Calculated properties

Calculations on tetragonal Pb3SnSe4 (P4/mmm) with MACE-MPA-0 (machine-learned potential) yield a formation energy of -0.5 eV/atom. With MS1, we obtain for SrS2O (Aea2) a formation energy of -1.2 eV/atom. With PET-OMAD-S (machine-learned potential), we obtain for hexagonal Ta2CN (P-6m2) a formation energy of -0.9 eV/atom. Calculations on orthorhombic CdZn4Se3Te2 (Imm2) with DFT-r2SCAN (remark: doubtful: it includes the strain energy of another functional's geometry) yield a formation energy of -0.7 eV/atom. Calculations on monoclinic Zr2VCo2Cu (C2/m) with DFT-HSE06 yield a formation energy of 0.1 eV/atom. With BEEF-vdW, we obtain for ilmenite nickel titanate a formation energy of -2.1 eV/atom. Experiment gives NiTiO3 (R-3) a formation enthalpy of -1201 kJ/mol, or -2.4904 eV/atom (298 K). With DFT-r2SCAN, we obtain for Cd3HgBeSTe4 (Pm) a formation energy of -0.4 eV/atom. With DFT-r2SCAN, we obtain for MgHgGePbP4 (I-4) a formation energy of -0.1 eV/atom.